Simulation summary

reaction Zr(CH3O)* → Zr* + CH3O* on Al-terminated D023-ZrAl3(110) by rev-vdW-DF2 -> transition-state Zr–O bond length for the bond being broken 3.07 angstrom, magnitude of the TS imaginary frequency with the slab atoms held fixed 161 cm-1, Q_ads^TS (Bader, net) -0.29 e, change in forward activation energy on including zero-point energy -0.02 eV
perovskite-type KNbO₃, (110) film coherently strained by 0% in plane, R3m, pseudocubic frame with a ≤ b, monodomain at 0 K and fixed strain by LDA (remark: the same calculation in r2SCAN+rVV10 missed its lab check; the cell is polar, so this may be a frozen ferroelectric's response; one mode may be slightly unstable; r2SCAN+rVV10 missed a lab check of how strain shifts anatase's soft mode) -> through-thickness polarization induced by a 1 MV/cm field (polarity with the stronger response) 7.84 μC/cm2, capacitive energy density at 1 MV/cm (E ⊥ film plane, softer bias direction) 4.54 J/cm³
amorphous oxide of In and Zn in the atomic ratio 2:1, O atom (of a hydroxyl; neighbours Zn at 2.09 Å (which has 3 O), In at 2.33 Å (6 O), In at 2.35 Å (6 O); H at 0.982 Å; 0.98 Å from the defect) at interstitial H (charge -1; as a hydroxyl; nearest metals Zn at 2.4 Å, Zn at 2.6 Å, In at 2.7 Å, In at 2.8 Å and In at 2.8 Å) by HSE06 ΔSCF on r2SCAN geometries (remark: a learned potential made the glass; it may ionize in a larger cell; metals trap two of the electrons, and in HSE06 such forms are almost never as stable as charge +1; without the cell's charged background, about 0.2 eV higher per unit of positive charge) -> O 1s core-level shift (CLS) from the mean O binding energy in the pristine film 1.53 eV
monoclinic ZrO₂, Ti-on-Zr substitution, charge -1, spin 1/2, about C1 symmetry, nucleus: O with 2 Zr at 2.01 to 2.12 Å and 1 Ti at 2.05 Å, 2.05 Å from the atom with the most spin by HSE06 -> atomic p spin population ρ_p (PAW sphere) -0.001 electrons
the reactant complex of the gas-phase protolysis In(CH3)3 + CH3SH → In(CH3S)(CH3)2 + CH4, singlet by r2SCAN-D4//ωB97X-D3(BJ) (remark: not checked against measurements) -> enthalpy change from the free reactants at 298 K -43.6 kJ mol⁻¹
Zn2SnO4 (P4122) with Cl on 3.12% of the O sites (1.5×10²¹ cm⁻³), periodic array of neutral dopants, site beside 3 Zn and 1 Sn, at the undoped r2SCAN lattice, site symmetry 1, no spin-orbit coupling by TASK on r2SCAN geometries (remark: the same calculation in HSE06 missed its lab check) -> Fermi energy referenced to the VBM 4.155 eV, upward shift of the absorption onset energy 1.261 eV, optical effective mass of the conduction electrons 0.496 m_e, unscreened plasma frequency 2.07 eV
wurtzite AlN (P6₃mc), Mg-on-Al substitution neighboring a Mg-on-Al substitution, charge +1, spin 3/2, about C1 symmetry, nucleus: N with 3 Al at 1.90 to 1.94 Å and 1 Mg at 2.13 Å, 3.46 Å from the atom with the most spin by PBEsol on HSE06 geometries (remark: not a gapped ground state in this method) -> ¹⁴N Fermi contact hyperfine constant 2.74 MHz, ¹⁴N anisotropic hyperfine constant b (A∥ = a + 2b) 5.95 MHz, ¹⁴N NQCC 2.75 MHz, ∫(ρ↑ − ρ↓) dV over the atom's Voronoi cell 0.406 electrons
diamond cubic Si, substitutional Se dopant neighboring a substitutional Sn dopant, net spin moment: 1 μB for charge +1, 0 μB for charge 0 by HISS (remark: such barriers missed their lab check, and real ones can be far lower) -> Marcus-theory energy barrier to electron capture, initial charge +1 0.43 eV
water attack on the SiN_x model cluster Si(NH₂)₂(OH)-NHSiH₃ in the aqueous phase with rupture of the Si–N bond, model with 2 extra explicit waters, reacting associatively in pure water by DLPNO-CCSD(T)/CBS//B3LYP-D4 plus ωB97M-V/SMD solvation (remark: this method missed its lab check; the change with temperature is unreliable; ωB97M-V's Si-N barriers are far below those from measured etch rates) -> log10(k_Eyring/s⁻¹) per bond at 80 °C in pure water 0.4, log10(k_Eyring/s⁻¹) per bond at 160 °C in pure water 1.0
Al_Ga with added F near the a-HfO₂/a-InGaZnO₄ interface, 2.9 Å from interface 1 on the amorphous InGaZnO₄ side by HSE06 (remark: one site in one model; involves a charge at which the stack's own anions bond to each other; its depth differs with its charge; this method missed its lab check) -> (+1/-1) charge transition level above the VBM of amorphous InGaZnO₄ 1.37 eV
(0001) surface of α-quartz SiO₂ bearing 9.7 geminal silanols per nm², band of the bend of OH bonded to Si (mixed with the antisymmetric Si-O stretch of OH bonded to Si; 6 modes per cell) at the reacting site before the step O-H* + HfCl4 → O-HfCl3* + HCl, 1.4 nm² per periodic cell by rev-vdW-DF2 (remark: such values missed their lab check in r2SCAN+rVV10) -> intensity-weighted ⟨ν̃_harm⟩ 1038 cm-1
transition state in the aqueous oxidation of the Si-Si bond of SiH3-SiH3 (a cluster model of silicon) by Br2, 3 further explicit waters, etchant at 1 mol/L, one-step oxidation; at this point: Si-O forms, Si-Br forms, Si-Si breaks and Br-Br breaks by ωB97M-V/SMD//B3LYP-D4 -> Wiberg bond order between the central Si and the leaving Si 0.81, IAO partial charge of the central Si 0.59 e, leaving Si atom charge (IAO) 0.36 e, Wiberg bond order (WBO) of the forming silicon–oxygen bond 0.24
single Mn atom adsorbed on monolayer 1T-SnS₂ by r2SCAN+rVV10 (remark: this method missed its lab check on metal adatoms) -> E_b of the adatom relative to the free atom (negative = bound) -3.290 eV
ordered Ga₀.₇₅Al₀.₂₅P (P4̄3m), B-on-P substitution, alloy with ordered site occupancies by HSE06 -> d_NN(B–Ga) at q = 0 2.12 angstrom, B displacement from the ideal lattice site, charge state 0 0.08 angstrom, d_NN(B–Ga) at q = -1 2.09 angstrom, B displacement from the ideal lattice site, charge state -1 0.09 angstrom, d_NN(B–Ga) at q = -2 2.06 angstrom, B displacement from the ideal lattice site, charge state -2 0.02 angstrom
WO₃ (amorphous), reaction W-O + NH3 → W-NH2 + H-O of one molecule with one W-O bond, at one 1.7 Å bond picked as typical, with the attacked W bonded to 5 O, and the leaving O to 1 W, in the product by r2SCAN+rVV10 (remark: a learned potential made the glass; its cells are open ones, with large voids; the attacked bond doesn't fully break) -> Bader atomic charge Q of the attacked tungsten centre 3.10 e, q_Bader(leaving O) -1.12 e, q_Bader(N of the molecule) -1.24 e, Bader charge of the transferred hydrogen 0.69 e
MgAl₂O₄ spinel, Ag at an interstitial site, atoms exchanged with reservoirs of the pure elements by r2SCAN with HSE06 band edges (remark: a lower state may be missing; not checked against measurements) -> defect formation energy with E_F halfway between the VBM and CBM 6.60 eV, q minimizing the formation energy E_f(q) at E_F = E_g/2 above the VBM 1 e